Computed values

[HSE06] wurtzite GaN (P63mc), Al on Ga's site next to Mn on Ga's site, charge -1, spin 5/2, about C1 symmetry, nucleus: Ga with 4 N at 1.90 to 1.96 Å, 3.18 Å from the atom with the most spin (remark: the isotropic part lacks core polarization): gallium-69 hyperfine parameter along the principal axis of weakest coupling = 7.65 MHz, ⁶⁹Ga principal hyperfine coupling constant (second largest in magnitude) = 8.48 MHz, largest-magnitude principal value of the ⁶⁹Ga hyperfine tensor = 9.72 MHz
[HSE06] beta-Ga2O3 (C2/m), Br on O's site, charge +2, spin 1/2, on the O site with 3 Ga at a mean 1.91 Å, about C1 symmetry, nucleus: Ga with 6 O at 1.90 to 2.08 Å, 2.08 Å from the atom with the most spin (remark: this charge is never the stable one; the isotropic part lacks core polarization): gallium-69 hyperfine parameter along the principal axis of weakest coupling = -31.2 MHz, ⁶⁹Ga principal hyperfine coupling constant (second largest in magnitude) = -31.8 MHz, largest-magnitude principal value of the ⁶⁹Ga hyperfine tensor = -33.5 MHz